DFT results

* tetragonal GaSb (100) (space group No. 119), 16.3 Å thick film: r²SCAN+D3(BJ) (remark: doubtful: it includes the strain energy of another functional's geometry) surface energy 0.59 J/m2
* beta-InSe (space group P63/mmc), sheet, 1 layer: rev-vdW-DF2 ionization energy 6.24 eV
* orthorhombic ordered Mg0.2Zn0.8O (space group No. 44): r2SCAN meta-GGA static dielectric constant 8.2
* tetragonal HfTa2C3 (space group No. 139), O incorporated on the C sublattice (next to 4 Hf and 2 Ta), substitution level 1/15: DFT (PBEsol) density of states within about 0.4 eV of the Fermi level 0.278 states/eV per atom
* CoCu (space group C2/m): EAM (force field) volume 11.5 Å³/atom
* Co2GaAs (space group P21), (001) surface, 14.2 Å film: DFT (PBE) work function 4.49 eV
* SnGe2SiO8 (space group P2/m): DFT (PBEsol) volume 9.7 Å³/atom
* hexagonal Y2O3 (space group No. 164), N incorporated on the O sublattice (6-fold site), N doping level: 16.7%: r2SCAN meta-GGA (remark: doubtful) largest spin moment on one atom 0.547 μB
* Ga6AsP2Sb3 (space group P31m), (10-10) surface, 12.5 Å film: DFT (PBE) ionization energy 4.64 eV
* orthorhombic Li3PS2Se2 (space group No. 42): DFT (PBEsol) (remark: doubtful: it includes the strain energy of another functional's geometry) formation energy -0.83 eV/atom
* cubic ordered Cd0.5Zn0.5Al2O4 (space group No. 216), neutral missing O atom (next to 3 Al and 1 Cd), 28-atom host supercell, chemical potentials taken from the elemental phases: PBE+D3(BJ) (remark: doubtful: it includes the strain energy of another functional's geometry) formation energy 4.45 eV
* Si: DFT-LDA calculated band gap 0.52 eV; vs observed: band gap 1.1 eV (diamond structure, 0 K)
* IrCoGeSi, slab model of the (100) surface, thickness: approx. 14 Å, indexing: ordered cell, substitution: Ti for outermost Ge: DFT (PBE) work function 3.91 eV
* Sn4S5Se3 (space group P3m1): MACE-MPA-0+D3(BJ) (machine-learned potential) lowest optical phonon at the zone centre (negative if imaginary) 63.99 cm⁻¹
* Sn2GeSi2 (space group Imm2), As substituting for Si (site 3 of 4), 12.5% As: DFT-LDA density of states within about 0.4 eV of the Fermi level 0.178 states/eV per atom
* tetragonal HfSiSe (100) (space group No. 129), 7.1 Å thick film: r2SCAN meta-GGA electron affinity 4.74 eV
* rhombohedral ordered InSe0.5S0.5 (space group No. 160), atomically thin sheet, 1-layer: HSE06@PBE calculated band gap 2.51 eV
* orthorhombic ordered Zr0.5Ti0.5Si (space group No. 31): DFT (PBEsol) density of states within about 0.4 eV of the Fermi level 0.368 states/eV per atom
* triclinic AlIn5WO12 (space group No. 1): r2SCAN meta-GGA mean electron effective mass 0.30 m_e
* Cs3KAg2Bi2 (space group Pm): SevenNet-0 (machine-learned potential) (remark: doubtful: it relaxed to a cell whose proportions differ from the given one's by over 8%) bulk modulus 11 GPa
* MgZn2Te3 (space group P3m1), (11-20) surface, 8.7 Å film: DFT (PBEsol) mean distance to the nearest neighbour 2.619 Å, distance between the film's outermost nuclei 7.359 Å, shortest distance between two atoms 2.575 Å
* orthorhombic ZrO2 (010) (space group No. 62), 6.0 Å thick film: HSE06 hybrid DFT electron affinity 2.20 eV; vs observed: ZrO2 (phase not stated): electron affinity 2.5 eV
* Nb (space group Im-3m): r2SCAN meta-GGA density of states within about 0.2 eV of the Fermi level 1.460 states/eV per atom, mean Fermi velocity 5.821 10⁵ m/s
* zincblende Si0.5Ge0.5 (110) (space group No. 216), hydrogen-terminated film, 5.9 Å thick: PBE0@PBE ionization energy 5.41 eV